DFT results

fluorinated monoclinic HfO2(-111), with 18.3 F per nm², after adding 3.1 HF per nm², one impact of a neutral 25 eV Ar atom, at normal incidence onto a 0 K slab, aimed 0.1 Å from the highest Hf, flight line 0.82 Å from F (1.7 Å above the top) and 0.10 Å from Hf (at the top), depth below the top host atom, heights above it negative by r²SCAN molecular dynamics (remark: one trajectory, not a mean) → depth z of the projectile 1.2 fs into the simulation -4.85 angstrom, depth z of the projectile 7.1 fs into the simulation -4.20 angstrom, depth z of the projectile 13 fs into the simulation -3.56 angstrom, depth z of the projectile 20.4 fs into the simulation -2.85 angstrom, depth z of the projectile 29.5 fs into the simulation -2.23 angstrom, depth z of the projectile 39.8 fs into the simulation -1.73 angstrom
bare TiN(100), one impact of a neutral 5 eV Cl atom, incident along the normal, aimed at a point 0.1 Å from the highest Ti atom, on a line that passes 0.10 Å from Ti 0.2 Å below the top and 0.10 Å from N 2.2 Å below the top, slab at 0 K, depths below the host's highest atom, negative above it by r²SCAN molecular dynamics (remark: one trajectory, not a mean) → depth z of the projectile 1.3 fs into the simulation -3.37 angstrom, depth z of the projectile 10.8 fs into the simulation -2.73 angstrom, depth z of the projectile 20 fs into the simulation -2.10 angstrom, depth z of the projectile 31.2 fs into the simulation -1.54 angstrom, depth z of the projectile 39.2 fs into the simulation -1.61 angstrom, depth z of the projectile 57 fs into the simulation -2.21 angstrom